Calculated properties

Q: What does PET-MAD-S 1.6 (machine-learned potential) give for CoZn6Pd (P4/mmm) (at 5 GPa)?
A: The volume per atom is 12.6 Å3/atom.

Q: What does r2SCAN+D3(BJ) give for alpha-N (Pa-3) (P = 1 GPa) (remark: doubtful: the pseudopotential, basis or grid may have caused an error)?
A: The volume per atom is 17.1 Å3/atom.